| Crystal | Symmetry | Case | Method | Result |
|---|---|---|---|---|
| FeGa₃Ge₂La₃ | P6̄2m | - | GGA-PBEsol | mean density of states in a window of roughly ±0.2 eV centred on EF 0.539 states/eV per atom; Hill-averaged shear modulus GH 44.38 GPa; Hill Young's modulus EH 111.9 GPa; single-crystal elastic constant C11 109.1 GPa; single-crystal elastic constant C12 49.06 GPa; single-crystal elastic constant C13 60.62 GPa |
| PtRu₂Ti₃ | P4/mmm | (110) surface plane, t_film = 6.6 Å | vdW-DF2 | mean density of states in a window of roughly ±0.2 eV centred on EF 0.707 states/eV per atom |